DFT results

Calculations on a primary N recoil in BN (hexagonal BN structure, bonded to 3 B, 192-atom cell at 0 K, at r2SCAN+rVV10's lattice, kicked about 3° off [11-20], 33° from pointing at a bonded neighbour, on a line that passes 0.1 Å from the N atom 2.5 Å ahead) with r²SCAN molecular dynamics yield a farthest excursion of the struck atom (after a recoil of 11.9 eV) of 0.76 Å, a farthest excursion of the struck atom (after a recoil of 17.2 eV) of 0.98 Å, a farthest excursion of the struck atom (after a recoil of 20.6 eV) of 1.12 Å, a farthest excursion of the struck atom (after a recoil of 24.8 eV) of 1.29 Å, a farthest excursion of the struck atom (after a recoil of 29.7 eV) of 1.71 Å and a farthest excursion of the struck atom (after a recoil of 32.6 eV) of 2.97 Å.